Calculated properties

| Compound | Space group | System | experimental value | Functional | Remark | Result |
|---|---|---|---|---|---|---|
| silver (Ag) | - | - | shear modulus = 30.3 GPa (293 K, isotropic aggregate), Young's modulus = 80 GPa (fcc, 293 K), C11 = 122 GPa (fcc), C12 = 89.4 GPa (single crystal) | PBE | - | density of states within about 0.2 eV of the Fermi level 0.275 states/eV per atom; mean Fermi velocity 13.92 10⁵ m/s; shear modulus (Hill average) 27.21 GPa; Young's modulus (Hill average) 74.24 GPa; elastic constant C11 110.8 GPa; elastic constant C12 81.53 GPa |
| HfNbSe₄ | - | two-dimensional crystal, uniaxially strained in-plane by -0.5%, normal to a shortest lattice vector | - | PBEsol | - | lattice constant a 3.551 Å; lattice constant b 6.143 Å; mean distance to the nearest neighbour 2.606 Å; height between the outermost atoms 3.275 Å; shortest distance from Nb to its first shell of neighbours 2.598 Å; longest distance from Nb to its first shell of neighbours 2.604 Å |
| Ge2Sb2Te5 | P1 | P1 order with 56% unlike pairs | - | PW91 | doubtful: it includes the strain energy of another functional's geometry | energy relative to the Cm order -0.968 meV/atom |
| antiperovskite Ca₃SnO | - | biaxially strained by +1.5% in the (001) plane | - | PBEsol | - | calculated band gap 0.00 eV |